Simulation summary

[RPBE//rev-vdW-DF2] the reaction Ru(CH2CHCH2)2(cod)* → Ru(CH2CHCH2)(CH2CCH2)(cod)* + H* on Ru(0001) precovered with 1.9 CH2CHCH2 per nm², 1.59 nm² cell, cod: 1,5-cyclooctadiene (remark: it binds differently on the clean surface): energy of the transition state less that on the clean surface, both relative to the gas = -0.09 eV
[optB88-vdW//rev-vdW-DF2] SiH3CH3(ads) → SiH2CH3(ads) + H(ads) on iPr-dad-precovered (0.6 nm⁻²) Co/Si-terminated CoSi(100), 1.56 nm² cell, iPr-dad: 1,4-diisopropyl-1,4-diazabutadiene (remark: the same calculation in rev-vdW-DF2 missed its lab check on clean surfaces' barriers; the clean surface's value is doubtful; the clean surface's cell may differ in width): energy of the transition state less that on the clean surface, both relative to the gas = -0.07 eV
[rev-vdW-DF2] MoF6(ads) → MoF5(ads) + F(ads) on MoSi2(112) (tetragonal, Si termination, Mo precoverage 19.4 nm⁻²), 1.24 nm² cell (remark: this method missed its lab check on clean surfaces' barriers; it binds differently on the clean surface; the clean surface's value is doubtful; further bonds break past the saddle): energy of the transition state less that on the clean surface, both relative to the gas = -3.28 eV
[optB88-vdW//rev-vdW-DF2] reaction Si2Cl6* → 2 SiCl3* on Si-terminated IrSi(011) (axes b < a < c) precovered with 19.1 Ir per nm², 1.57 nm² cell (remark: the same calculation in rev-vdW-DF2 missed its lab check on clean surfaces' barriers; DFT didn't follow the whole path; the saddle is mainly another motion than the bond's breaking; it binds differently on the clean surface; the clean surface's value is doubtful): energy of the transition state less that on the clean surface, both relative to the gas = -0.38 eV
[r²SCAN+rVV10//rev-vdW-DF2] the reaction SiH3N(CH3)2* → SiH2N(CH3)2* + H* on Ni/Si-terminated NiSi(111) precovered with 2.6 PF3 per nm², 1.16 nm² cell (remark: the same calculation in rev-vdW-DF2 missed its lab check on clean surfaces' barriers; the saddle has no imaginary mode on a rigid slab; the layer rearranges into a higher form than its reference, and a lower one may exist; it binds differently on the clean surface; the clean surface's value is doubtful): energy of the transition state less that on the clean surface, both relative to the gas = 0.30 eV
[r²SCAN+rVV10//rev-vdW-DF2] BH3* + Cl* → BH2* + HCl* on Ir(111) predosed to 7.8 Cl per nm², 1.03 nm² cell (remark: the same calculation in rev-vdW-DF2 missed its lab check on clean surfaces' barriers; the layer rearranges into a higher form than its reference, and a lower one may exist; the search may have missed a lower arrangement of the layer; it binds differently on the clean surface; the clean surface's value is doubtful; further bonds break past the saddle): energy of the transition state less that on the clean surface, both relative to the gas = 1.90 eV
[r²SCAN+rVV10//rev-vdW-DF2] reaction Rh(EtCp)(chd)* → Rh(chd)* + (EtCp)* on Rh(111) precovered with 7.6 O per nm², 1.57 nm² cell, chd: 1,3-cyclohexadiene (remark: the same calculation in rev-vdW-DF2 missed its lab check on clean surfaces' barriers; the layer has a lower arrangement that the search missed; counts from the reactant's rearranged layer; the top may be too high, as its layer is in a higher form than the reactant's; the search may have missed a lower arrangement of the layer; the clean surface's value is doubtful; DFT didn't follow the whole path; the slab's lower magnetic state isn't used; it binds differently on the clean surface): energy of the transition state less that on the clean surface, both relative to the gas = 1.29 eV
[r²SCAN+rVV10//rev-vdW-DF2] the reaction CH3CH(CH3)OH* → CH3CH(CH3)O* + H* on Mo(110) precovered with 2.9 (CH3)3CN per nm², 1.75 nm² cell (remark: the same calculation in rev-vdW-DF2 missed its lab check on clean surfaces' barriers; the clean surface's cell may differ in width): energy of the transition state less that on the clean surface, both relative to the gas = 0.48 eV
[RPBE//rev-vdW-DF2] reaction Sc(Me-amd)3* → Sc(Me-amd)2* + Me-amd* on Al/Sc-terminated Al3Sc(111) precovered with 6.9 H per nm², 2.03 nm² cell, Me-amd: N,N'-dimethylacetamidinate (remark: the layer rearranges into a higher form than its reference, and a lower one may exist; the search may have missed a lower arrangement of the layer; it binds differently on the clean surface): energy of the transition state less that on the clean surface, both relative to the gas = 0.72 eV
[RPBE//rev-vdW-DF2] reaction Al(N(CH3)2)3* → Al(N(CH3)2)2* + N(CH3)2* on Al-terminated RuAl(100) precovered with 1.9 dmbd per nm², 1.61 nm² cell, dmbd: 2,3-dimethylbutadiene (remark: the layer rearranges into a higher form than its reference, and a lower one may exist; it binds differently on the clean surface): energy of the transition state less that on the clean surface, both relative to the gas = 4.15 eV
[r²SCAN+rVV10//rev-vdW-DF2] Cl transfer from adsorbed Ti(CH3)Cl3 to the surface, leaving adsorbed Ti(CH3)Cl2, on Si-terminated C54-TiSi2(111) already bearing 3.7 N(CH3)2 per square nanometer, 1.36 nm² cell (remark: the same calculation in rev-vdW-DF2 missed its lab check on clean surfaces' barriers; the barrier may be far too high, as the path may not begin at the reactant's lowest pose; the saddle has no imaginary mode on a rigid slab; the surface itself rearranges; the layer rearranges into a higher form than its reference, and a lower one may exist; it binds differently on the clean surface): energy of the transition state less that on the clean surface, both relative to the gas = 1.01 eV
[optB88-vdW//rev-vdW-DF2] the reaction Ni(CH2CHCH2)2* → Ni(CH2CHCH2)(CH2CHCH)* + H* on Al/Ni-terminated NiAl(110) precovered with 22.4 Ni per nm², 0.94 nm² cell (remark: the same calculation in rev-vdW-DF2 missed its lab check on clean surfaces' barriers; the surface itself rearranges; it binds differently on the clean surface): energy of the transition state less that on the clean surface, both relative to the gas = -2.26 eV